- bare (110) face of In₀.₅Ga₀.₅As, surface As atom (bonded to 2 Ga and In, and to Cl of the adsorbate; 0.6 Å below the adsorbate-free surface's top heavy atom) beside reacted Cl2 (split into Cl (on In) and Cl (on As)), areal coverage of 0.69 per square nanometer: r2SCAN+rVV10 (remark: the alloy is an ordered stand-in; other products may be lower) bond length As-Ga 2.48 Å, bond length As-In 2.77 Å, bond length As-Cl (to the adsorbate) 2.22 Å
- GaEt3 adsorbed on fluorinated bixbyite Y2O3(111), with 3.1 bridging F per nm², intact molecule, surface coverage 0.52 nm^-2: HSE06-D3//r2SCAN+rVV10 (remark: not checked against measurements) adsorption energy (negative if bound) -2.14 eV
- an intermediate of the gas-phase ligand exchange IrHF5 + AlH3 → IrH2F4 + AlH2F, quartet, whose only reacting bonds are the old Ir-F and the new Al-F: ωB97X-D3(BJ) Al-F distance (bond that the reaction forms) 1.78 Å, Al-F Mayer bond order (bond that the reaction forms) 0.71
- layered hexagonal (held flat) Al₀.₆₇Sc₀.₃₃N with As on 8.33% of the anion sites, unstressed, disorder represented by a single Al₃₂Sc₁₆N₄₄As₄ quasirandom cell: r2SCAN+rVV10 (remark: not checked against measurements) lattice constant a 3.507 Å, lattice constant c 4.391 Å
- otherwise hydrogen-covered silicon (110) face, band of the antisymmetric Si-H stretch of SiH3 bonded to Si (one mode per cell) at the reacting site after the step SiH3Cl(g) → SiH3* + Cl* (at two bonded surface atoms (bare Si and bare Si)), cell covering 1.3 square nanometres: r2SCAN+rVV10 (remark: not checked against measurements; the product may have lower forms) infrared intensity (per cell, field normal to the surface) 6.0 km/mol
- LaF3(0001), ligand transfer F* + Ga(CH3)3 → CH3* + GaF(CH3)2, which hands CH3 to a top La atom (originally bonded to 9 F), 1.33 nm² cell: transition-state theory on RPBE//r2SCAN+rVV10 (remark: r2SCAN+rVV10 missed its lab check on barriers; a higher saddle may lie on the way; a lower path may exist) log10 of the rate of crossing the barrier in s⁻¹ (from the gas at 1 Torr, per free site, 150 °C) -23.9, log10 of the rate of crossing the barrier in s⁻¹ (from the gas at 1 Torr, per free site, 250 °C) -19.5, log10 of the rate of crossing the barrier in s⁻¹ (from the gas at 1 Torr, per free site, 350 °C) -16.5
- Ge [Fd3̄m], Se_Ge at a Lomer edge dislocation, Burgers vector 1/2⟨110⟩, line along ⟨110⟩, glide plane (001), core structure: 5/7 ring, one defect per 16.1 Å of line: r2SCAN (remark: the crystal between the cell's cores is strongly sheared) distance from Se to its nearest atom (at the core, charge +2) 2.47 Å, Löwdin charge of Se (at the core, charge +2) 0.13 e, distance of its best site from the core's centre (charge +2) 4.6 Å, excess Voronoi volume of its best site in the clean core (charge +2) -10.7 %
- BN [F4̄3m], defect pair of S incorporated on the N sublattice and C incorporated on the B sublattice (S_{N}–C_{B}), q = +1, S = 1/2, approximately C_3v symmetry: PBEsol on HSE06 geometries net spin on all the B atoms 0.26 electrons, net spin on all the C atoms 0.41 electrons, net spin on all the N atoms 0.16 electrons, net spin on all the S atoms 0.17 electrons
- Ti₃SiC₂ [P6₃/mmc], Zn diffusing by the vacancy mechanism, occupying the Si lattice site, associated with a missing Si atom: PBEsol on r2SCAN geometries (remark: the same calculation in r2SCAN missed its lab check; diffusion in real samples may be far faster) activation energy of diffusion with equilibrium vacancies (against bulk Si) 3.34 eV
- SiC [F4̄3m], uniaxial strain εzz, z ⊥ (100), εxx = εyy = εxy = 0: PBEsol true tensile stress (at 1.2% tensile strain) 4.67 GPa, true tensile stress (at 3% tensile strain) 11.5 GPa, true tensile stress (at 6% tensile strain) 22.5 GPa, true tensile stress (at 9% tensile strain) 33.0 GPa, true tensile stress (at 12% tensile strain) 42.8 GPa, true tensile stress (at 15% tensile strain) 51.9 GPa
- vacuum-separated HfO₂ (001) slab containing 6 cation layers and constructed from the monoclinic structure (space group P21/c), 2 × 1 lateral supercell, no passivation, Ta_Hf ×1 and N_O ×1 per 53 Å² cell, dopants in the outermost cation plane: r2SCAN+rVV10 (remark: this method missed its lab check) segregation energy from the film's middle (negative if favorable) -0.651 eV per Ta
- Si–Si bond cleavage by water in the Si cluster model Si(SiH₃)(OH)₂-SiH₃ in the aqueous phase, associative mechanism, in pure water, 6 extra water molecules treated explicitly: PBE0-D3(BJ)/SMD//B3LYP-D4 (remark: this method missed its lab check; in ωB97M-V/SMD it lies below a neighboring minimum, so is no barrier from that side) Gibbs energy of the first transition state relative to the separated reactants (Si-O forms and H transfer, 25 °C) 62.9 kJ/mol
- β-Ga₂O₃ [C2/m], defect pair of N incorporated on the O sublattice and Li incorporated on the Ga sublattice (N_{O}–Li_{Ga}), charge +1, spin 1, on the Ga site with 4 O at a mean 1.84 Å and the O site with 3 Ga at a mean 1.91 Å, about C1 symmetry, nucleus: Ga with 5 O at 1.92 to 2.04 Å and 1 N at 2.20 Å, 2.2 Å from the atom with the most spin: r2SCAN on HSE06 geometries (remark: the sign means little, as η is near 1) quadrupole coupling eQVzz/h of ⁶⁹Ga 16.2 MHz
- a-InGaZnO (In:Ga:Zn = 2:3:1), Ga atom (bonded to 5 O; 3.53 Å from the defect) at an O vacancy holding one H (charge -1; as H on metal; the missing O was bonded to 1 In, 2 Ga and 1 Zn; nearest metals In at 1.6 Å, Ga at 2.0 Å, Ga at 2.1 Å, Zn at 2.7 Å and Ga at 3.5 Å): r2SCAN (remark: not checked against measurements; a learned potential made the glass; it may ionize in a larger cell; metals trap two of the electrons, and in HSE06 such forms are almost never as stable as charge +1; without the cell's charged background, about 0.2 eV higher per unit of positive charge; with the core hole its sign may differ) initial-state Ga 1s binding-energy shift (relative to its element's mean in the defect-free film) -0.06 eV, initial-state Ga 1s binding-energy shift (relative to the same atom without the defect) -0.27 eV
- hexagonal GaN, defect pair of Be incorporated on the Ga sublattice and As incorporated on the N sublattice (Be_{Ga}–As_{N}), charge +1, Cs symmetry, local vibrational mode: the highest of 7: r2SCAN (remark: the structure may be metastable in r2SCAN; the structure changed as it relaxed; may lie within the host's longitudinal optical band) share of the mode's kinetic energy (on the defect's Be) 0.47, share of the mode's kinetic energy (on an N 1.70 Å from the defect's Be, the higher in share of 2 such) 0.18, share of the mode's kinetic energy (on an N 1.70 Å from the defect's Be, the lower in share of 2 such) 0.12, share of the mode's kinetic energy (on an N 1.71 Å from the defect's Be) 0.03, angle of the motion from the c axis (for the defect's Be) 38 degrees
- Zn_Ta in a-Ir₄₅Ta₅₅, unweighted average over sites: PBEsol on r2SCAN geometries (remark: not checked against measurements; a learned potential made the glass; only 2 sites gave a value) substitution energy (against bulk Zn and bulk Ta) 0.35 eV
- rutile MgF₂ [P4₂/mnm], W interstitial defect (Wᵢ): r2SCAN with HSE06 band edges (remark: a lower state may be missing; a charge may not be stable; a further charge may be stable) lowest stable charge -2 e
- polar Pca2_1 Hf₀.₅Zr₀.₅O₂(001) slab between two RuAl(110) electrodes held at the same potential, 8 cation planes thick, ordered alloy, CsCl-type RuAl strained to fit the film, abrupt single-domain model, polarization counted from cubic fluorite, with 1/2 O removed for each outermost cation at its top interface, polarized toward the top interface: r2SCAN+rVV10 (remark: not checked against measurements) out-of-plane polarization in the film's middle as a share of the bulk's 100 %
- hydroxylated monoclinic ZrO₂(001) surface (7.5 bridging OH/nm²), adsorbed product of the step O-H* + AlMe2(OiPr) → O-AlMe(OiPr)* + CH4, areal coverage of 0.93 per square nanometer: r2SCAN on r2SCAN+rVV10 geometries (remark: the product may have lower forms) shift of the vacuum level by the adsorbate (relative to the adsorbate-free surface) -0.06 eV
- subsurface interstitial F under the Co/Si-terminated CoSi(100) surface, 1.3 F atoms/nm², most stable site 2.15 to 4.3 Å deep: BEEF-vdW on rescaled rev-vdW-DF2 geometries (remark: the same calculation in rev-vdW-DF2 missed its lab check on pure metals) energy relative to F on the surface 5.91 eV
- monoclinic HfO₂ [P2₁/c], defect pair of a H interstitial defect and W incorporated on the Hf sublattice (Hᵢ–W_{Hf}), total spin moment of 1 μB in the +2 charge state and 2 μB in the +1 charge state, with a metastable structure in the +1 charge state: HSE06 (remark: the pair isn't bound at some charges; the host also self-traps holes; such energies were too low in their lab check) vertical emission energy if radiative (hole capture at charge +1) 2.32 eV, vertical photoionization energy (hole release from charge +2) 4.28 eV
- reactant complex of the gas-phase protolysis Al(CH3CH(CH3)O)(CH3)2 + CH3C(O)OH → Al(CH3C(O)O)(CH3)2 + CH3CH(CH3)OH, S = 0: ωB97X-D3(BJ) Al-O distance (bond that the reaction breaks) 1.73 Å, Al-O Mayer bond order (bond that the reaction breaks) 1.05, H-O distance (bond that the reaction breaks) 0.97 Å, H-O Mayer bond order (bond that the reaction breaks) 0.90, Al-O distance (bond that the reaction forms) 2.07 Å, Al-O Mayer bond order (bond that the reaction forms) 0.34
- O-deficient site (V_O) with added H close to the a-La₂O₃/a-SiO₂ interface, 6.0 Å deep in a-SiO₂, measured from interface 1: HISS (remark: one site in one model; the passivant doesn't stay bonded at the defect; includes a wider rearrangement of the stack; its depth differs with its charge; the same calculation in HSE06 missed its lab check) transition level above valence band of amorphous La2O3 (+3/+1) 2.21 eV
- porous organosilicate glass (SiCOH) with two methyl groups to three Si (modelled as Si27C18O45H54), one NO molecule: r2SCAN+rVV10 (remark: not checked against measurements; the glass is a bond-switching model; the search can miss sites where the gas takes an electron or reacts) solution energy at the lowest site (from the free gas, negative if bound, median over 5 cells) -0.25 eV, solution energy at the lowest site with zero-point energy (from the free gas, negative if bound, median over 5 cells) -0.23 eV
- interstitial H in amorphous In-Ga-Mg oxide (In:Ga:Mg = 1:1:1), 154-atom sample no. 5: r2SCAN (remark: a learned potential made the glass; not checked against measurements; the RPA puts such levels lower in energy) transition level below conduction band (+1/-1, between each charge's most stable site, counting only the hydride at -1) -0.93 eV, transition level below conduction band (+1/-1, between each charge's most stable site) -0.67 eV
- shorted FeCAP made of (001)-oriented Pca21 Hf₀.₅Zr₀.₅O₂ and Mo(110) electrodes, 8 cation planes thick, ordered alloy, bcc Mo strained to fit the film, single domain, polarization counted from cubic fluorite, with Si in place of all the outermost cations at its top interface, polarized away from the top interface: RPBE on r2SCAN+rVV10 geometries (remark: not checked against measurements) out-of-plane electric field in the film (negative if it opposes the polarization) -1.4 MV/cm
- a-InGaZnO (In:Ga:Zn = 2:1:3), In atom (neighbours O at 2.08, 2.13, 2.16, 2.18, 2.29 and 2.33 Å; nearest metal In at 3.14 Å), defect-free, melt-quenched sample 5: LAK ΔSCF on r2SCAN geometries (remark: not checked against measurements; a learned potential made the glass) core-level In 3d binding-energy shift (relative to its element's mean in the defect-free film) -0.28 eV
- V substituting for Ta in amorphous Ru₅₀Ta₅₀, unweighted average over sites: PBEsol on r2SCAN geometries (remark: not checked against measurements; a learned potential made the glass; only 1 site gave a value; sites were chosen for an easy hop of the host's atom) barrier to hop into a neighbouring Ta vacancy 0.52 eV
- Al(CH₃)₂Cl₂* dissociating to Al(CH₃)₂Cl* + Cl* on Al/Cu-terminated η2-CuAl(001) (b < c < a): r2SCAN+rVV10//rev-vdW-DF2 (remark: this method puts whole depositions too far uphill) reaction energy (each species adsorbed separately) -0.29 eV
- CH₂C(CH)N on Co/Si-terminated CoSi₂(110): rev-vdW-DF2 shortest bond from adsorbate C to surface Si 1.89 Å, shortest bond from adsorbate C to surface Co 2.02 Å, shortest bond from adsorbate N to surface Si 1.84 Å, longest C-H bond length within the adsorbate 1.14 Å, C-C bond length within the adsorbate 1.48 Å, C-N bond length within the adsorbate 1.33 Å
- solid Ti(C₅H4tBu)2Cl₂, molecular crystal structure, sp. gr. P212121, primitive cell containing 4 f.u.: rev-vdW-DF2 density 1.382 g/cm³, shortest lattice constant 10.337 Å, middle lattice constant 12.907 Å, longest lattice constant 13.007 Å, lowest optical phonon wavenumber at Γ 22 cm-1
- amorphous Ga-Zn mixed oxide with a molar Ga-to-Zn ratio of 1:5, O atom (neighbours Zn at 1.93 Å (which has 4 O), Zn at 1.97 Å (4 O), Zn at 2.02 Å (4 O), Zn at 2.05 Å (4 O)), quenched, defect-free, sample ID 2, 1 eV broadening applied, energy calibrant: measured ZnO peak: r2SCAN with a full core hole (remark: not checked against measurements; a learned potential made the glass) peak cross-section of the O K-edge absorption (1st of 2 peaks) 1.29 Mb, peak cross-section of the O K-edge absorption (2nd of 2 peaks) 0.41 Mb